DFT results

## chalcopyrite AgAlS2, at 1 gigapascals
GGA-PBEsol results
minimum optical phonon frequency ω_min at the Γ point (imaginary modes negative): 31.62 cm^-1
average ε_∞: 6.166
polarization-averaged long-wavelength refractive index: 2.483
birefringence n_∥ − n_⊥ relative to the optic axis: -0.072
experiment: AgAlS2 (chalcopyrite, I-42d) at ambient pressure: refractive index 2.3

## In2Ga2BAs5 [I-4m2], +4.5% [110] uniaxial strain
PET-OMAD-S (machine-learned potential) results
minimum optical phonon frequency ω_min at the Γ point (imaginary modes negative): 45.34 cm^-1